With DFT (r2SCAN), we obtain for double perovskite CaBa₂TeO₆ a G-modulus of 72 GPa and a tensile modulus of 179 GPa.